Computed values

| Crystal | Symmetry | Theory | Remark | Enthalpy of mixing ΔH_mix from the Fm-3m end members ScN and ScP [meV atom⁻¹] |
|---|---|---|---|---|
| Sc4P3N | Pm-3m, no. 221 | HISS | doubtful: the cell and its end members may not have kept one structure | 315.5 |
| Sc2PN | P4/mmm, no. 123 | AM05 | doubtful: the cell and its end members may not have kept one structure | 400.3 |